Compound	Space group	System	Theory	Average nearest-neighbour interatomic distance [Å]	Distance between the top and bottom atomic planes of the slab [Å]	Shortest interatomic distance d_min [Å]
GeSb	Fm-3m	(001) face, film 11.4 angstroms in thickness	DFT (PBEsol)	2.739	9.480	2.738